## elementary step CH$_{3}$N(CH$_{3}$)CH$_{2}$CH(CH$_{2}$)O* + * → CH$_{3}$N(CH$_{3}$)CH$_{2}$CHCH$_{2}$* + O* on θ-CuAl$_{2}$(001) with Al termination
RPBE//rev-vdW-DF2 results
remark: not checked against measurements; the surface itself rearranges
reaction energy with each species adsorbed separately: -1.19 eV

## the reaction MoO2(NH3)Br2* → MoO2(NH3)Br* + Br* on Mo/N-terminated β-Mo2N(001)
rev-vdW-DF2 results
remark: this method puts whole depositions too far uphill
reaction energy with each species adsorbed separately: 0.00 eV